DFT results

O(2×2)/Ru(0001) surface with hcp-site O at 1/4 ML coverage, Cl atom (in Cl3Hf; bonded to Hf, and to Ru of the surface; one of 2 alike) of the adsorbed product of the step HfCl4 → HfCl3* + Cl*, coverage 0.99 × 10¹⁴ cm⁻² / RPBE ΔSCF on r²SCAN+rVV10 geometries (remark: not checked against measurements; the product may have lower forms) / Cl 2p3/2 XPS chemical shift referenced to Cl bonded to Hf in the free HfCl₄ molecule after addition of the adsorbate-free surface's work function -2.46 eV
clean (0001) face of Al₂O₃ in the alpha phase, Cl atom (bonded to Al of the surface; Cl-surface Al 2.12 Å) of the adsorbed product of the step HfCl3* → HfCl2* + Cl* (earlier: HfCl4 dissociates at its bond to Cl), coverage 0.73 × 10¹⁴ cm⁻² / r²SCAN ΔSCF on r²SCAN+rVV10 geometries (remark: not checked against measurements; the product may have lower forms) / ΔE_B(Cl 2p3/2) relative to Hf-bonded Cl in HfCl₄ gas -3.33 eV / initial-state contribution to the Cl 2p3/2 core-level shift relative to Cl bonded to Hf in gas-phase HfCl₄ -2.93 eV / electronic relaxation part of the chlorine 2p3/2 XPS shift, referenced to Cl attached to Hf in HfCl₄ vapour -0.40 eV
bare Si(100) p(2×2) surface with tilted dimers, Cl atom (in C2H6ClSi; bonded to Si) of reacted SiMe2Cl2 (split into C2H6ClSi (on Si) and Cl (on Si)), coverage 0.85 × 10¹⁴ cm⁻² / PBEsol ΔSCF on r²SCAN+rVV10 geometries (remark: not checked against measurements; other products may be lower) / core-level Cl 2p3/2 binding-energy shift (relative to Cl bonded to Si in gaseous SiMe2Cl2) -1.48 eV
monoclinic HfO₂(001) hydroxylated to 7.6 bridged OH groups/nm², Cl atom (in Cl3Hf; bonded to Hf; one of 2 alike) of the adsorbed product of the step O-H* + HfCl4 → O-HfCl3* + HCl, coverage 0.95 × 10¹⁴ cm⁻² / HSE06 ΔSCF on r²SCAN+rVV10 geometries (remark: not checked against measurements; the product may have lower forms) / ΔE_B(Cl 2p3/2) relative to Hf-bonded Cl in HfCl₄ gas -2.78 eV
α-cristobalite SiO2(101) with 4.9 single silanols per nm², Cl atom (bonded to Sn; 1.4 Å above the adsorbate-free surface's top heavy atom; one of 3 alike) of intact adsorbed SnCl4, coverage 0.61 per nm² / HSE06 ΔSCF on r²SCAN+rVV10 geometries (remark: not checked against measurements) / ΔE_B(Cl 2p3/2) relative to Sn-bonded Cl in SnCl₄ gas -1.06 eV
O-covered Ir(111) (0.25 ML, fcc sites, 2×2), Cl atom (bonded to Hf, and to Ir of the surface; one of 2 alike) of intact adsorbed HfCl4, coverage 0.98 × 10¹⁴ cm⁻² / RPBE ΔSCF on r²SCAN+rVV10 geometries (remark: not checked against measurements) / Cl 2p3/2 XPS chemical shift referenced to Cl bonded to Hf in the free HfCl₄ molecule after addition of the adsorbate-free surface's work function -2.19 eV
(110) surface of molybdenum with a 2×1 superstructure of oxygen in threefold hollows at half-monolayer coverage, Cl atom (in Cl3Ti; bonded to Ti, and to Mo of the surface) of the adsorbed product of the step TiCl4 → TiCl3* + Cl*, coverage 0.89 × 10¹⁴ cm⁻² / RPBE ΔSCF on r²SCAN+rVV10 geometries (remark: not checked against measurements; the product may have lower forms) / Cl 2p3/2 XPS chemical shift referenced to Cl bonded to Ti in the free TiCl₄ molecule after addition of the adsorbate-free surface's work function -2.23 eV